We ran rev-vdW-DF2 on O adatom on Co(0001) and found that its d(O_ads–Co_surf), shortest is 1.85 Å.